DFT results

DFT-HSE06 gives AuCl (I41/amd) a calculated band gap Eg of 2.14 eV.
DFT-r2SCAN gives La₂Pd₅Si₂ (P4/mmm) a minimum Si–Si interatomic distance of 2.45 angstrom, a first-neighbor distance r(Pd–Si) of 2.46 angstrom, a first-neighbor distance r(La–Pd) of 2.99 angstrom and a minimum Pd–Pd interatomic distance of 2.99 angstrom.
r²SCAN+rVV10 gives Ba₂CaRh (Immm) a first-neighbor distance r(Ca–Rh) of 2.85 angstrom and a first-neighbor distance r(Ba–Rh) of 3.00 angstrom.
DFT-r2SCAN predicts that KCuRuF₆ (C2) has a 3p orbital population per K atom (occupied states) of 6.0, a potassium 3p band centre (filled states only, valence band top at zero) of -12.50 eV, a 3d orbital population per Cu atom (occupied states) of 9.3, a copper 3d band centre (filled states only, valence band top at zero) of -2.29 eV, a 4d orbital population per Ru atom (occupied states) of 5.9 and a ruthenium 4d band centre (filled states only, valence band top at zero) of -2.58 eV.
DFT-r2SCAN gives Na₂Au₃Si₂ (C2/m) a 5d orbital population per Au atom (occupied states) of 9.7, an occupied Au 5d band centre relative to EF of -4.91 eV, a 3p orbital population per Si atom (occupied states) of 3.3 and an occupied Si 3p band centre relative to EF of -3.46 eV.
DFT-r2SCAN predicts that CoNiRh₂ (P4/mmm) has a maximum ρλ over the transport axes of 6.65 ×10⁻¹⁶ Ω m² and a current spin polarisation P of 9 %.
r²SCAN+rVV10 predicts that BaPbSnCl₆ (P4₂nm) has a calculated direct band gap with SOC of 2.82 eV.
DFT-r2SCAN gives Ni₂Cu₃ (R3̄m) an average volume of nickel atoms by Bader partitioning of 11.1 Å³ and an average volume of copper atoms by Bader partitioning of 10.9 Å³.